Simulation summary

perovskite PbTiO3, (111) film at 0% biaxial strain, space group Cm, pseudocubic axes a ≤ b ≤ c, single domain at 0 K and fixed strain
functional: LDA
remark: the same calculation in r2SCAN+rVV10 missed its lab check; the field probably drives it into or near another form; the cell is polar, so this may be a frozen ferroelectric's response; r2SCAN+rVV10 missed a lab check of how strain shifts anatase's soft mode
polarization induced by 1 MV/cm (normal to the film, in the softer sense): 36.53 μC/cm²
energy density stored at 1 MV/cm (normal to the film, in the softer sense): 20.44 J/cm³